compound; space group; case; theory; remark; result
Si2N2O; Cmc21, no. 36; F_O-F_O, charge 0, C1 symmetry, atom: the defect's F with the shorter distance to its nearest Si, with 1 Si as neighbours; HSE06 at r²SCAN's lattice; -; single-atom (Einstein) wavenumber (stiffest axis, with all other atoms held) 489 cm-1
beta-Ga2O3; -; C_i defect, charge +4, Cs symmetry, atom: the defect's C, with 3 O as neighbours; r²SCAN; further local modes may be missing; "single-atom (Einstein) wavenumber (stiffest axis, with all other atoms held) 1250 cm-1; single-atom (Einstein) wavenumber (middle axis, with all other atoms held) 1182 cm-1; single-atom (Einstein) wavenumber (softest axis, with all other atoms held) 762 cm-1"